single Sb_ad on bare, dimerized Si(100) (buckled, p(2×2))
functional: DFT-PBEsol
remark: the same calculation in r2SCAN+rVV10 missed its lab check on barriers; the search for paths was incomplete; the adatom is metastable, as it's lower once it enters or rearranges the surface; probably depends on the cell's size
hopping diffusion barrier in the second easiest direction: 0.946 eV